DFT results

Task: estimate the DFT (PBEsol) result for ordered In$_{2.5}$Ga$_{0.5}$AsBi$_2$ (space group C2).
Answer: heat of formation 0.00 eV atom⁻¹

Q: What does PET-OMat-S (machine-learned potential) give for NbPt$_3$S$_8$ (space group P-3m1) (remark: doubtful: it includes the strain energy of another functional's geometry)?
A: The heat of formation is -0.42 eV atom⁻¹.

Q: What does AM05 give for SrZnGa (space group P6$_3$/mmc)?
A: The heat of formation is -0.32 eV atom⁻¹.

Task: estimate the r2SCAN meta-GGA result for Rb$_2$ThCl$_4$IBr (space group Cm).
Answer: heat of formation -2.28 eV atom⁻¹

Q: What does DFT (PBEsol) give for Sr2CaAg (space group P4mm)?
A: The heat of formation is -0.12 eV atom⁻¹.

Task: estimate the DFT-LDA result for Cd$_4$S$_3$O (space group Cm).
Answer: heat of formation -0.75 eV atom⁻¹

Task: estimate the DFT (PBEsol) result for NaLuP2O6 (space group R3).
Answer: heat of formation -2.31 eV atom⁻¹

Task: estimate the DFT (PBEsol) result for La$_2$Y$_2$Pt$_2$O (space group I4/mmm).
Answer: heat of formation -1.55 eV atom⁻¹